With vdW-DF2, we obtain for InMe2Cl adsorbed on bare Cu(111) (coverage 1.14 per nm², reacted: split into InCH3 (on Cu), CH3 (on Cu) and Cl (on Cu), 1 In-C and 1 In-Cl bonds opened) a shortest bond from adsorbate C to surface Cu of 2.04 Å.